At the PBEsol on HSE06 geometries level, the point defect Rh_i in silicon (charge 0, spin 1/2, about C2v symmetry, nucleus: Si with 4 Si at 2.35 to 2.36 Å, 4.44 Å from the atom with the most spin, mean of 4 alike) (remark: not a gapped ground state in this method; sensitive to the k-mesh) shows a spin-up minus spin-down electron count in the atom's Voronoi cell of 0.012 electrons.